Computed values

Rb₂HfH₆ [Ama2] was studied in r²SCAN, where its B/G ratio equals 1.93, its longitudinal sound velocity equals 3.57 km s⁻¹, its transverse speed of sound equals 1.98 km s⁻¹, its average sound velocity equals 2.20 km s⁻¹, its Debye temperature θD equals 271 K and its amorphous limit of the lattice thermal conductivity equals 0.71 W m-1 K-1.